Relaxed structures from a DFT study of CH2 adsorbed on Ru(0001) precovered with 9.8 CO per nm²

They can include metastable forms and reference structures, such as a clean host or a free molecule. Learned potentials proposed many of the starting structures, and made any amorphous part.

A slab (C11H2O10Ru64), relaxed in rev-vdW-DF2 with the first 32 atoms held:
87
Lattice="10.8425 0 0 -5.4212 9.3898 0 0 0 22.5" pbc="T T F"
Ru 0 1.565 6
Ru 2.711 1.565 6
Ru 5.421 1.565 6
Ru 8.132 1.565 6
Ru -1.355 3.912 6
Ru 1.355 3.912 6
Ru 4.066 3.912 6
Ru 6.777 3.912 6
Ru -2.711 6.26 6
Ru 0 6.26 6
Ru 2.711 6.26 6
Ru 5.421 6.26 6
Ru -4.066 8.607 6
Ru -1.355 8.607 6
Ru 1.355 8.607 6
Ru 4.066 8.607 6
Ru 1.355 0.783 8.138
Ru 4.066 0.783 8.138
Ru 6.777 0.783 8.138
Ru 9.487 0.783 8.138
Ru 0 3.13 8.138
Ru 2.711 3.13 8.138
Ru 5.421 3.13 8.138
Ru 8.132 3.13 8.138
Ru -1.355 5.477 8.138
Ru 1.355 5.477 8.138
Ru 4.066 5.477 8.138
Ru 6.777 5.477 8.138
Ru -2.711 7.825 8.138
Ru 0 7.825 8.138
Ru 2.711 7.825 8.138
Ru 5.421 7.825 8.138
Ru 8.134 1.548 10.249
Ru 2.715 1.552 10.246
Ru 5.43 1.562 10.246
Ru 6.763 3.909 10.25
Ru 2.726 6.26 10.209
Ru -4.049 8.608 10.234
Ru -1.361 8.61 10.248
Ru 4.051 8.613 10.25
Ru 0.005 1.569 10.258
Ru -1.342 3.914 10.258
Ru 1.341 3.904 10.262
Ru 4.085 3.912 10.257
Ru -0.008 6.24 10.262
Ru 5.422 6.24 10.254
Ru -2.7 6.251 10.253
Ru 1.372 8.61 10.258
Ru 1.36 5.477 12.32
Ru 5.425 7.83 12.331
Ru 1.375 0.761 12.422
Ru 4.041 0.766 12.42
Ru 6.805 0.771 12.422
Ru 9.47 0.776 12.408
Ru 2.696 3.126 12.362
Ru 5.425 3.147 12.4
Ru 8.147 3.134 12.366
Ru -0.007 3.164 12.366
Ru -1.335 5.451 12.365
Ru 6.758 5.453 12.42
Ru -2.715 7.843 12.417
Ru -0.013 7.797 12.361
Ru 4.077 5.458 12.451
Ru 2.71 7.843 12.452
C 0.03 1.491 13.834
C -2.786 6.291 13.839
C 2.748 6.282 13.811
C 5.428 1.506 13.867
C 2.738 0.041 13.953
C 5.348 4.797 13.958
C 2.626 9.281 13.963
H 1.73 5.693 14.096
C 8.158 3.143 14.285
C 2.68 3.169 14.279
C -0.018 7.746 14.278
C 5.411 7.85 14.252
H 3.066 6.473 14.85
O 5.42 1.575 15.049
O -0.009 1.692 15.003
O -2.618 6.198 15.01
O 2.72 0.011 15.13
O 5.397 4.733 15.135
O 2.676 9.341 15.14
O 8.15 3.141 15.433
O 2.675 3.207 15.428
O -0.003 7.72 15.427
O 5.392 7.852 15.4

A slab (C11H2O10Ru64), relaxed in rev-vdW-DF2 with the first 32 atoms held:
87
Lattice="10.8425 0 0 -5.4212 9.3898 0 0 0 22.5" pbc="T T F"
Ru 0 1.565 6
Ru 2.711 1.565 6
Ru 5.421 1.565 6
Ru 8.132 1.565 6
Ru -1.355 3.912 6
Ru 1.355 3.912 6
Ru 4.066 3.912 6
Ru 6.777 3.912 6
Ru -2.711 6.26 6
Ru 0 6.26 6
Ru 2.711 6.26 6
Ru 5.421 6.26 6
Ru -4.066 8.607 6
Ru -1.355 8.607 6
Ru 1.355 8.607 6
Ru 4.066 8.607 6
Ru 1.355 0.783 8.138
Ru 4.066 0.783 8.138
Ru 6.777 0.783 8.138
Ru 9.487 0.783 8.138
Ru 0 3.13 8.138
Ru 2.711 3.13 8.138
Ru 5.421 3.13 8.138
Ru 8.132 3.13 8.138
Ru -1.355 5.477 8.138
Ru 1.355 5.477 8.138
Ru 4.066 5.477 8.138
Ru 6.777 5.477 8.138
Ru -2.711 7.825 8.138
Ru 0 7.825 8.138
Ru 2.711 7.825 8.138
Ru 5.421 7.825 8.138
Ru -0.011 1.578 10.245
Ru 2.726 1.565 10.244
Ru 8.159 1.571 10.243
Ru -1.344 3.891 10.243
Ru 4.069 3.893 10.236
Ru 6.791 3.918 10.239
Ru 0.013 6.263 10.246
Ru 2.7 6.263 10.237
Ru -1.359 8.598 10.231
Ru 4.083 8.606 10.238
Ru 5.417 1.564 10.269
Ru 1.366 3.908 10.266
Ru -2.716 6.267 10.252
Ru 5.438 6.262 10.251
Ru -4.057 8.592 10.251
Ru 1.36 8.597 10.268
Ru 6.805 0.796 12.303
Ru 4.055 5.469 12.339
Ru 1.333 0.794 12.356
Ru 4.066 0.801 12.421
Ru -0.006 3.127 12.361
Ru 2.709 3.121 12.398
Ru 5.378 3.115 12.411
Ru -1.353 5.45 12.359
Ru 1.352 5.474 12.39
Ru 6.778 5.492 12.415
Ru -2.731 7.811 12.409
Ru 0.018 7.815 12.425
Ru 2.679 7.787 12.414
Ru 5.437 7.811 12.416
Ru 9.48 0.787 12.455
Ru 8.127 3.121 12.455
C 8.221 1.612 13.832
C 1.401 3.915 13.83
C 6.75 3.942 13.878
C 6.757 7.045 13.938
C 4.088 8.539 13.876
C -1.301 8.627 13.88
C 4.252 2.228 13.959
C 1.349 7.313 13.97
H 7.224 1.037 14.137
C 1.287 0.812 14.276
C -1.356 5.409 14.278
C 4.037 5.457 14.265
H 8.588 1.83 14.851
O 1.287 3.878 15.011
O 4.172 2.276 15.132
O 6.734 3.931 15.064
O -4.064 7.043 15.115
O 1.351 7.201 15.14
O -1.355 8.612 15.061
O 4.065 8.56 15.061
O 1.274 0.813 15.424
O -1.36 5.402 15.426
O 4.027 5.452 15.411

A slab (C11H2O10Ru64), relaxed in rev-vdW-DF2 with the first 32 atoms held:
87
Lattice="10.8425 0 0 -5.4212 9.3898 0 0 0 22.5" pbc="T T F"
Ru 0 1.565 6
Ru 2.711 1.565 6
Ru 5.421 1.565 6
Ru 8.132 1.565 6
Ru -1.355 3.912 6
Ru 1.355 3.912 6
Ru 4.066 3.912 6
Ru 6.777 3.912 6
Ru -2.711 6.26 6
Ru 0 6.26 6
Ru 2.711 6.26 6
Ru 5.421 6.26 6
Ru -4.066 8.607 6
Ru -1.355 8.607 6
Ru 1.355 8.607 6
Ru 4.066 8.607 6
Ru 1.355 0.783 8.138
Ru 4.066 0.783 8.138
Ru 6.777 0.783 8.138
Ru 9.487 0.783 8.138
Ru 0 3.13 8.138
Ru 2.711 3.13 8.138
Ru 5.421 3.13 8.138
Ru 8.132 3.13 8.138
Ru -1.355 5.477 8.138
Ru 1.355 5.477 8.138
Ru 4.066 5.477 8.138
Ru 6.777 5.477 8.138
Ru -2.711 7.825 8.138
Ru 0 7.825 8.138
Ru 2.711 7.825 8.138
Ru 5.421 7.825 8.138
Ru 1.365 3.899 10.21
Ru 6.776 3.9 10.226
Ru -2.709 6.261 10.249
Ru 5.435 6.263 10.249
Ru -4.06 8.581 10.249
Ru -1.356 8.613 10.227
Ru 4.067 8.6 10.243
Ru -0.01 1.571 10.258
Ru 2.722 1.562 10.258
Ru 5.416 1.563 10.251
Ru 8.152 1.57 10.256
Ru -1.354 3.895 10.259
Ru 4.077 3.9 10.258
Ru 0.012 6.266 10.266
Ru 2.701 6.27 10.264
Ru 1.364 8.59 10.262
Ru 9.48 0.761 12.345
Ru 5.409 7.824 12.341
Ru 1.331 0.742 12.369
Ru 4.072 0.798 12.389
Ru 6.799 0.785 12.381
Ru -0.025 3.098 12.44
Ru 2.729 3.104 12.435
Ru 5.402 3.103 12.413
Ru 8.145 3.108 12.421
Ru 1.364 5.442 12.356
Ru -1.344 5.474 12.364
Ru 4.07 5.512 12.381
Ru 6.777 5.497 12.417
Ru -2.734 7.806 12.418
Ru 0.026 7.82 12.441
Ru 2.712 7.816 12.368
C 1.357 3.759 13.818
C -1.303 2.509 13.935
C 6.79 3.956 13.879
C -3.938 6.938 13.925
C 1.279 7.377 13.945
C -1.354 8.565 13.867
C 3.975 2.499 13.953
H 1.369 4.904 14.12
C 1.269 0.688 14.279
C 6.818 0.886 14.296
C -1.289 5.493 14.283
C 4.052 5.62 14.29
H 1.35 3.359 14.847
O -1.376 8.665 15.047
O 9.504 2.313 15.099
O 4.028 2.417 15.128
O 6.767 3.939 15.062
O 6.742 7.05 15.087
O 1.462 7.286 15.104
O 1.245 0.692 15.429
O 6.817 0.94 15.443
O -1.246 5.5 15.431
O 4.03 5.656 15.44

A slab (C11H2O10Ru64), relaxed in rev-vdW-DF2 with the first 32 atoms held:
87
Lattice="10.8425 0 0 -5.4212 9.3898 0 0 0 22.5" pbc="T T F"
Ru 0 1.565 6
Ru 2.711 1.565 6
Ru 5.421 1.565 6
Ru 8.132 1.565 6
Ru -1.355 3.912 6
Ru 1.355 3.912 6
Ru 4.066 3.912 6
Ru 6.777 3.912 6
Ru -2.711 6.26 6
Ru 0 6.26 6
Ru 2.711 6.26 6
Ru 5.421 6.26 6
Ru -4.066 8.607 6
Ru -1.355 8.607 6
Ru 1.355 8.607 6
Ru 4.066 8.607 6
Ru 1.355 0.783 8.138
Ru 4.066 0.783 8.138
Ru 6.777 0.783 8.138
Ru 9.487 0.783 8.138
Ru 0 3.13 8.138
Ru 2.711 3.13 8.138
Ru 5.421 3.13 8.138
Ru 8.132 3.13 8.138
Ru -1.355 5.477 8.138
Ru 1.355 5.477 8.138
Ru 4.066 5.477 8.138
Ru 6.777 5.477 8.138
Ru -2.711 7.825 8.138
Ru 0 7.825 8.138
Ru 2.711 7.825 8.138
Ru 5.421 7.825 8.138
Ru 0.01 1.56 10.232
Ru 5.424 1.559 10.239
Ru 4.087 3.918 10.246
Ru 5.423 6.243 10.245
Ru -2.7 6.264 10.234
Ru 2.734 6.263 10.227
Ru -4.042 8.609 10.246
Ru 4.057 8.614 10.248
Ru 2.719 1.557 10.255
Ru 8.146 1.551 10.256
Ru -1.34 3.916 10.267
Ru 1.346 3.907 10.256
Ru 6.774 3.913 10.256
Ru -0.001 6.244 10.255
Ru -1.358 8.61 10.26
Ru 1.373 8.607 10.251
Ru 8.127 3.113 12.281
Ru 1.389 5.494 12.325
Ru 5.434 7.832 12.342
Ru 1.376 0.771 12.424
Ru 4.053 0.766 12.389
Ru 6.809 0.787 12.441
Ru 9.468 0.777 12.385
Ru 2.717 3.134 12.362
Ru -0.017 3.151 12.447
Ru 5.434 3.158 12.418
Ru -1.344 5.453 12.442
Ru 4.086 5.469 12.428
Ru 6.758 5.456 12.422
Ru -2.698 7.845 12.393
Ru -0.01 7.816 12.367
Ru 2.726 7.858 12.441
C 2.807 6.314 13.813
C 2.634 0.088 13.932
C 0.055 1.591 13.879
C 5.636 1.657 13.909
C -2.745 6.132 13.885
C -0.467 4.4 14.018
C 5.49 4.709 13.952
C 2.586 9.338 13.96
H 1.798 5.763 14.111
C 2.71 3.192 14.277
C -0.047 7.777 14.282
C 5.43 7.837 14.258
H 3.167 6.503 14.84
O 2.731 0.042 15.104
O -0.04 1.514 15.055
O 5.486 1.624 15.079
O 5.451 4.701 15.131
O -2.755 6.262 15.059
O 2.679 9.366 15.135
O -0.39 4.465 15.187
O 2.694 3.235 15.425
O -0.055 7.753 15.43
O 5.408 7.827 15.405
